DFT results

Compound  Space group  Case  Theory  Remark  Photon energy at α = 1 × 10⁴ cm⁻¹ including spin-orbit coupling (SOC) [eV]
Ba7Be2O6Te3  R-3m  gap: HSE06, wavelength: 589, thickness: 500  r2SCAN with spin-orbit coupling, by independent particles and with the shift to HSE06's gap, where absorption reaches 1 per μm  by direct transitions alone, 0.18 eV above the indirect gap  3.37
InTe  P63/mmc  gap: HSE06, wavelength: 589, thickness: 500  r2SCAN with spin-orbit coupling, by independent particles and with the shift to HSE06's gap, where absorption reaches 1 per μm  -  1.04
YBi2O4Cl  P4/mmm  gap: HSE06, wavelength: 589, thickness: 500  PBE with spin-orbit coupling, by independent particles and with the shift to HSE06's gap, where absorption reaches 1 per μm  by direct transitions alone, 0.49 eV above the indirect gap  2.73
CsRbBr6  I422  gap: HSE06, wavelength: 589, thickness: 500  r2SCAN with spin-orbit coupling, by independent particles and with the shift to HSE06's gap, where absorption reaches 1 per μm  -  3.06
orthorhombic bismuth triselenide  -  gap: G0W0, wavelength: 589, thickness: 500  r2SCAN with spin-orbit coupling, by independent particles and with the shift to G0W0's gap, where absorption reaches 1 per μm  -  1.07
Sr2Sb2O2Se3  C2/c  gap: HSE06, wavelength: 589, thickness: 500  r2SCAN with spin-orbit coupling, by independent particles and with the shift to HSE06's gap, where absorption reaches 1 per μm  by direct transitions alone, 0.06 eV above the indirect gap  1.66
LiBi(CO3)2  R-3  gap: HSE06, wavelength: 589, thickness: 500  r2SCAN with spin-orbit coupling, by independent particles and with the shift to HSE06's gap, where absorption reaches 1 per μm  by direct transitions alone, 0.09 eV above the indirect gap  4.43